HSE06 (partly with r²SCAN force constants) + T-matrix and Boltzmann transport predicts that a cobalt substitutional on aluminum in α-Al2O3 (direction-averaged, at a neutral defect density of 1e20 cm^-3) (remark: the same calculation in r2SCAN missed its lab check) has a loss of lattice thermal conductivity (LTC) at 300 K of 6.1 % and a thermal resistivity increment ΔW (300 K) of 1.7 m K/kW.
HSE06 (partly with r²SCAN force constants) + T-matrix and Boltzmann transport gives an oxygen substitutional on germanium in zinc-blende GeSi (ordered model, charge state 0, off-center O after relaxation, akin to a vacancy–interstitial complex, defect density 1e20 cm^-3) (remark: the same calculation in r2SCAN missed its lab check; from a small supercell, whose images affect the defect strongly; the real, disordered material conducts heat much less well) a loss of lattice thermal conductivity (LTC) at 300 K of 74 % and a thermal resistivity increment ΔW (300 K) of 22 m K/kW.
PBEsol (partly with r²SCAN force constants) + T-matrix and Boltzmann transport gives a gold substitutional on carbon in 4H-SiC (4H phase, 1×10²⁰ cm⁻³ defects on C h sites, charge state +1, without free-carrier scattering, orientationally averaged) (remark: the same calculation in r2SCAN missed its lab check on dopants that give free carriers; the defect's scattering is probably a little low; from a small supercell, whose images affect the defect strongly) a loss of lattice thermal conductivity (LTC) at 300 K of 81 % and a thermal resistivity increment ΔW (300 K) of 9.9 m K/kW.
PBEsol (partly with r²SCAN force constants) + T-matrix and Boltzmann transport gives a lead substitutional on gallium in zinc-blende GaAs (charge state +1, free-carrier scattering neglected, defect concentration 1 × 10²⁰ cm⁻³) (remark: the same calculation in r2SCAN missed its lab check on dopants that give free carriers; the defect's scattering is probably a little low; from a small supercell, whose images affect the defect strongly) a loss of lattice thermal conductivity (LTC) at 300 K of 42 % and a thermal resistivity increment ΔW (300 K) of 20 m K/kW.